When Mn3As2 in P4/nmm is calculated with r²SCAN, the density is 5.10 g/cm³, the cohesive energy is 3.36 eV/atom and the states at Fermi level is 0.11 per eV per atom.